Simulation summary

According to HSE06, RuB in P-6m2 has a density of states within about 0.4 eV of the Fermi level of 0.215 states/eV per atom.

According to SevenNet-l3i5 (machine-learned potential), the (11-20) surface of HfTeH2 in R3m (8.9 Å film) has a surface energy of 0.4 J/m2.

According to optB88-vdW, Co at the Cu position (Co(Cu)) in LaCuZnGa2 in #119 (site fraction 1/5) has a density of states within about 0.4 eV of the Fermi level of 0.540 states/eV per atom, a spin polarisation near the Fermi level of -8.09 %, a net spin moment of the cell of 1.073 μB and a largest spin moment on one atom of 0.971 μB.

At the LDA level, Pb3Sn2Se4Te(11-20) surface in #160 (d_slab = 8.6 Å) (remark: doubtful: it includes the strain energy of another functional's geometry) shows a surface energy of 0.4 J/m2.

At the r2SCAN level, Pb at the In position (Pb(In)) in InAl3BAs5 in #160 (site fraction 1/4) (remark: doubtful: the moment doesn't fit the electron count, so bands are partly filled on this k-mesh) shows a net spin moment of the cell of 0.556 μB and a largest spin moment on one atom of 0.091 μB.

At the PBEsol level, La2PtSi in P21/m shows a transverse speed of sound in a polycrystal of 1.501 km/s and an elastic Debye temperature of 173.2 K.

According to r2SCAN, a neutral W-on-Si antisite (site 4 of 5) in W4MoGe5Si5 in Cm (30-atom cell, from the pure elements) has a formation energy of 3.4 eV.

At the r2SCAN+D3(BJ) level, Ba5Pb3O8 in #107 (remark: doubtful: the cell and its end members may not have kept one structure) shows an energy of mixing from PbO and BaO in the P4/nmm structure of -12.66 meV/atom.

At the r2SCAN level, MgZn3Se3Te in #160 shows a lattice constant a of 4.139 Å and a lattice constant c of 40.64 Å.

According to optB88-vdW, As substituting for Te (next to 3 Sb) in GeBi2Sb2Te7 in P-3m1 (1 in 21) (remark: doubtful: it includes the strain energy of another functional's geometry) has a substitution energy of 0.7 eV.

According to HLE16, a neutral Mg monovacancy (V(Mg)) (site 3 of 3) in Mg3Cd2Zn3O8 in #6 (32-atom supercell) has a net spin moment of the cell of 2 μB and a largest spin moment on one atom of 0.595 μB.

According to r2SCAN, In substituting for Cd (site 1 of 4) in Mg3Cd4S6Se in Cm (1 in 8) has a calculated widest gap near the Fermi level of 1.909 eV and a calculated gap between filled and empty levels of 0.000 eV.

At the LDA level, Rh at the Ti position (Rh(Ti)) in Cu3Au-type TiIr3 (site fraction 1/8) (remark: doubtful: it includes the strain energy of another functional's geometry) shows a substitution energy of 3.3 eV.

According to PBEsol, BeHg4Se3S2 in #44 has a volume of 25 Å³/atom.

At the PBEsol level, Sr2ZnPAs in #36 (remark: without LO-TO splitting) shows a highest zone-center phonon frequency of 260 cm-1.

At the r2SCAN level, a neutral Rh vacancy (14-fold site) in YRh4Ga2Al in R-3m (32-atom cell) shows a density of states within about 0.4 eV of the Fermi level of 0.332 states/eV per atom.

At the r2SCAN-L level, a neutral Si monovacancy (V(Si)) (next to 4 Hf, 1 Nb and 4 Si) in HfTiNbSi6 in #8 (36-atom supercell) shows a density of states within about 0.4 eV of the Fermi level of 0.636 states/eV per atom.

At the HSE06 level, vanadium at the Nb position (8-fold site) in Nb4Mo3Cr in #123 (site fraction 1/16) shows a substitution energy of 0.2 eV.

According to r2SCAN, N at the O position (N(O)) in Mg2HfO4 in #227 (12.5% N substitution) has a lattice constant a of 8.634 Å, a mean distance from the doped site to its 4 nearest neighbours of 2.133 Å and a change in volume per atom of 1.781 %.

According to r2SCAN, a (11-20) film of ZnSnSbBi (about 9 Å thick (on the ordered crystal's own axes)) has a work function of 4.4 eV.

At the r2SCAN+SOC level, MgLaRhSi2(100) surface in #119 (d_slab = 6.2 Å) shows a work function of 3.7 eV.

At the r2SCAN+rVV10 level, CaPbO3 in #62 shows a volume of 14 Å³/atom.

At the SevenNet-0 (machine-learned potential) level, Ti at the W position (Ti(W)) in NbWIr6 in #187 (site fraction 1/6) shows a substitution energy of -2.2 eV.

According to HSE06, Ba4Sr2O5N in #1 (intermediate pair) (remark: doubtful: it includes the strain energy of another functional's geometry) has an interaction energy of the pair (negative for attraction) of 0.157 eV.